Calculated properties

compound & system & functional & remark & quadrupole coupling C_Q of ¹¹⁵In [MHz] \\
\hline
amorphous oxide with a metal composition of In:Ga:Zn = 3:2:1 & In atom (bonded to 6 O; 2.81 Å from the defect) at interstitial H (charge -1; as a hydroxyl; nearest metals Ga at 2.6 Å, In at 2.7 Å, In at 2.8 Å, In at 3.0 Å and In at 3.4 Å) & HSE06 on r²SCAN geometries & such values missed their lab check, which had only other elements; a learned potential made the glass; it may ionize in a larger cell; metals trap two of the electrons, and in HSE06 such forms are almost never as stable as charge +1 & 261 \\
amorphous oxide with a metal composition of In:Ga:Zn = 5:1:6 & In atom (bonded to 6 O; 3.80 Å from the defect) at an O vacancy holding one H (charge -1; as H on metal; the missing O was bonded to 3 In and 1 Zn; nearest metals Zn at 1.7 Å, In at 1.9 Å, In at 2.7 Å, Zn at 3.1 Å and In at 3.2 Å) & LAK on r²SCAN geometries & such values missed their lab check, which had only other elements; a learned potential made the glass; metals trap two of the electrons, and in HSE06 such forms are almost never as stable as charge +1 & 206 \\
amorphous indium gallium oxide with an atomic In:Ga ratio of 1:2 & In atom (bonded to 6 O; 3.77 Å from the defect) at an O vacancy holding one H (charge +1; as H on metal; the missing O was bonded to 1 In and 3 Ga; nearest metals Ga at 1.9 Å, Ga at 1.9 Å, Ga at 2.4 Å, In at 2.7 Å and Ga at 3.2 Å) & HSE06 on r²SCAN geometries & such values missed their lab check, which had only other elements; a learned potential made the glass & -114 \\
amorphous indium zinc oxide with an atomic In:Zn ratio of 5:1 & In atom (bonded to 5 O; 3.71 Å from the defect) at an O vacancy (charge 0; the missing O was bonded to 3 In and 1 Zn; nearest metals In at 2.0 Å, In at 2.2 Å, In at 2.5 Å, Zn at 3.3 Å and In at 3.5 Å) & HSE06 on r²SCAN geometries & such values missed their lab check, which had only other elements; a learned potential made the glass; it may ionize in a larger cell; the sign means little, as η is near 1 & -124 \\